Computed values

Ca5MgTe5S (Cm), (100) plane strained biaxially by -1.5% | hybrid DFT (HSE06) | theoretical band gap 2.3 eV
Ag2PdAl3 (P3m1) | AM05 | theoretical band gap 0.0 eV
Zr2IrRu3 (R-3m), +1.5% biaxial strain in the (0001) plane | HSEsol | theoretical band gap 0.0 eV
TiNbSnS6 (P-31c) | HSE06+D3(BJ) | theoretical band gap 0.0 eV
ScHfAl4 (F-43m) | HISS+SOC | theoretical band gap 0.0 eV
Pb3Cd2S5 (C2/m) | hybrid DFT (HSE06) | theoretical band gap 1.6 eV
B2 CoGa (Pm-3m) | vdW-DF3-opt2 | theoretical band gap 0.0 eV
Ir2AgCu3Al2 (R3m) | DFT (r2SCAN) | theoretical band gap 0.0 eV
Cd2HgS3 (Imm2) | GW (G0W0 from HSE06) | theoretical band gap 1.7 eV
In6AlSb7 (R3) | hybrid DFT (HSE06) | theoretical band gap 0.6 eV
Sc2C3N6 (R-3c), at a pressure of 10 GPa | hybrid DFT (HSE06) | theoretical band gap 4.2 eV
PtPdAgIn (Pmmm) | hybrid DFT (HSE06) | theoretical band gap 0.0 eV